Calculated properties

compound & system & theory & remark & ECN_av(Be) & mean beryllium bond length ⟨d⟩ [Å] & avg. Be partial charge (Bader) [e] & d_min(Be–V_O) [Å] & bond-vector change averaged over bonds far from the dopants [Å] \\
\hline
vacuum-separated HfO2 (-111) slab containing 6 cation layers and constructed from the monoclinic structure (space group P21/c) & bare slab, 1 Be_Hf + 1 V_O per 44 Å² cell, Be in the topmost cation layer & r2SCAN+rVV10 & not checked against measurements & 3.0 & 1.575 & 1.73 & 2.57 & 0.01 \\